Computed values

compound; system; method; remark; isotropic hyperfine coupling constant A_iso of the 115In nucleus with the most spin density, charge state +2 [MHz]
V_As near the interface of Al₂O₃ with cation-terminated In₀.₅Ga₀.₅As(001); interface 1, upper (001) surface of In₀.₅Ga₀.₅As, cation-terminated, adjoining Al₂O₃: site 4.9 Å within In₀.₅Ga₀.₅As, bonded to 2 Ga + 2 In; DFT-HSE06; "one site in one model; this method missed its lab check"; 1056.2
interstitial In near the interface of amorphous Al2O3 on amorphous InGa3Zn2O8; 1.7 Å into the amorphous InGa3Zn2O8 from interface 1, bonded to 5 O at charge +3, bonded to 3 O + 1 Zn at charge +1; DFT-HSE06; "one site in one model; this method missed its lab check"; 7314.0